DFT results

orthorhombic SiNF [Pmn2_1, orthorhombic]
functional: the RPA on formation and cohesion (on r2SCAN's orbitals)
RPA atomization energy per atom: 5.40 eV atom⁻¹
RPA-calculated E_form: -2.08 eV atom⁻¹

ilmenite-type silver metaantimonate
functional: AFQMC on cohesion (with the RPA's size correction)
auxiliary-field QMC cohesive energy E_coh: 3.897 eV atom⁻¹
ratio of the correlation contribution to the total cohesive energy: 56 %

VPt8 [I4/mmm], (411) surface
functional: r2SCAN
workfunction: 5.34 eV

orthorhombic Ti3Mn [Immm, orthorhombic]
functional: r2SCAN
bulk elastic modulus: 144 GPa

Ti2V3C4 [C2/m]
functional: r2SCAN
crystallographic density Dx: 5.27 g/cc
energy above the convex hull of competing phases: 34 meV/atom
cohesive energy per atom: 6.74 eV atom⁻¹
N(EF): 0.27 per eV per atom

CaAg2O4 [I41/a]
functional: HSE06
calculated direct band gap: 2.60 eV

monoclinic Co3GeSe5 [P2/m, monoclinic]
functional: r2SCAN
maximum magnetic moment on an individual atom: 1.09 Bohr magnetons
net magnetization: 0.09 T
abs(P(EF)): 83 %
ferromagnetic stabilization energy relative to the lowest competing magnetic order: 11 meV per magnetic atom

rhombohedral Mn2FeNbO6 [R3, rhombohedral]
functional: r2SCAN+U
maximum magnetic moment on an individual atom: 4.17 Bohr magnetons
net magnetization: 0.00 T
ferromagnetic stabilization energy relative to the lowest competing magnetic order: -72 meV per magnetic atom

monoclinic AgInI4 [P2/c, monoclinic], (111) slab
functional: r2SCAN+rVV10
specific surface energy: 0.23 J m⁻²

monoclinic SiBCNH3Cl5 [P2_1/m, monoclinic], (011) slab
functional: r2SCAN
specific surface energy: 0.03 J m⁻²

orthorhombic Li4Sr3P4 [Immm, orthorhombic], (001) slab
functional: r2SCAN+rVV10
specific surface energy: 0.95 J m⁻²

orthorhombic Ru2Si [Pnma, orthorhombic], (001) slab
functional: r2SCAN
specific surface energy: 2.47 J m⁻²

tetragonal ordered Hg0.4Cd0.4Zn0.2Te [I-4m2, tetragonal], (100) slab
functional: r2SCAN+rVV10
specific surface energy: 0.33 J m⁻²

tetragonal VRe2O9 [P4/ncc, tetragonal]
functional: r2SCAN+rVV10
bulk elastic modulus: 35 GPa

cupromolybdite (Cu3Mo2O9)
functional: r2SCAN
G: 29 GPa
Young modulus: 75 GPa

rhombohedral MgNi3H6 [R-3m, rhombohedral]
functional: r2SCAN
volume per atom: 6.7 Å³/atom